First-principles data

Task: estimate the r²SCAN0 result for K<sub>2</sub>BiSbS<sub>2</sub>Se<sub>2</sub> [No. 8] (remark: doubtful: it includes the strain energy of another functional's geometry).
Answer: ΔE<sub>mix</sub> vs. Cm KBiSSe and Cm KSbSSe 3.271 meV per atom

Task: estimate the r²SCAN0 result for K4Bi3SbS4Se4 [Cm] (remark: doubtful: it includes the strain energy of another functional's geometry).
Answer: ΔE<sub>mix</sub> vs. Cm KBiSSe and Cm KSbSSe 1.461 meV per atom